Computed values

Compound  Case  Functional  Remark  Elevation of F relative to its starting height at an elapsed time of 6.98 fs [Å]  Elevation of F relative to its starting height at an elapsed time of 14.68 fs [Å]  Elevation of F relative to its starting height at an elapsed time of 21.92 fs [Å]  Elevation of F relative to its starting height at an elapsed time of 30.92 fs [Å]  Elevation of F relative to its starting height at an elapsed time of 41.42 fs [Å]  Elevation of F relative to its starting height at an elapsed time of 53.42 fs [Å]
HF-modified a-InGaZnO4 (6.0 HF per nm² added to the bare surface)  recoil ejection of F from the surface, F launched straight out along the surface normal, E_recoil = 6.129 eV, 1×F-Zn + 1×F-In bonds, 0.38 Å under the highest atom, A = 1.16 nm², T = 0 K, one run  r2SCAN molecular dynamics  the fragment may still share charge with the slab where its flight was stopped; a learned potential made the glass  0.54  1.07  1.51  2.00  2.51  3.04